| compound | symmetry | system | theory | remark | result |
|---|---|---|---|---|---|
| Ga3AsSb2 | I-4m2 | -3% biaxial strain in the (001) plane | LAK | doubtful | ΔE vs. the undeformed cell 14.57 meV/atom |
| TiHfCN | P4/mmm | -1.6% biaxial strain in the (100) plane | DFT-r2SCAN | - | volume 10.8 A^3/atom |